With r²SCAN, we obtain for Mn8Nb3Ti [Cm] a shear modulus of 91.6 GPa, a Young's modulus of 208 GPa, a Poisson ratio of 0.14, a density of 7.29 g/cm³, a hydrostatic bulk modulus of 95.9 GPa and a universal anisotropy index of 0.05.
Calculations on C15H12O2S [P-1] with r2SCAN+rVV10 yield an elastic constant (C44) of 6.7 GPa, an elastic constant (C55) of 7.9 GPa, an elastic constant (C66) of 7.1 GPa, an elastic constant (C14) of 0.0 GPa, an elastic constant (C15) of -4.8 GPa and an elastic constant (C16) of 1.6 GPa.
With r2SCAN+rVV10, we obtain for Cs2SiSeS2 [C2/m] an energy above hull of 0.0 meV/atom, a cohesive energy of 3.84 eV/atom and a density of 3.60 g/cm³.
With r2SCAN+U, we obtain for CsO6Pu2 [P-1] a formation energy of -2.71 eV per atom.
Calculations on Ni4Rh [I4/mmm] with r²SCAN yield a bulk modulus of 224 GPa.
With r2SCAN shifted to the HSE06 gap, we obtain for plutonium(III) oxysulfide [P-3m1] a theoretical onset above band gap of 0.00 eV, an onset of direct absorption at 10 per μm of 2.30 eV, a direct absorption at 589 nm of 0.00 per μm and an efficiency of an ideal solar cell 0.5 μm thick by direct absorption of 16.9 %.
With r2SCAN+rVV10, we obtain for At2CLu2 [P-3m1] a hole mass (in the ab plane) of 0.34 m_e and a hole mass (along c) of 1.9 m_e.
With r²SCAN, we obtain for CoRh [P-6m2] a magnetisation of 1.27 T and a spin polarisation at Fermi level of -50 %.
With r²SCAN, we obtain for Cu3NiPt12 [P4/mmm] a log moment slope with log volume of 1.06 and a hydrostatic bulk modulus of 247 GPa.
Calculations on I2O4Sr3Te [Amm2] with r²SCAN yield a nearest neighbours (Te–O) of 2.00 Å, a nearest neighbours (Sr–O) of 2.44 Å and a nearest neighbours (Sr–I) of 3.50 Å.
Calculations on CrF4Fr [P-62m] with HSE yield a sizes of the largest moments within atomic spheres (Cr) of 2.38 μB.
With r2SCAN+rVV10, we obtain for Sc2Se4Sr [P2/m] an electron density of states mass of 0.79 m_e, an effective density of conduction states at 300 K of 1.8e+19 per cm³, a distance to the next conduction band of 0.90 eV, a hole mass of 0.49 m_e, a hole density of states mass of 0.66 m_e and an effective density of valence states at 300 K of 1.4e+19 per cm³.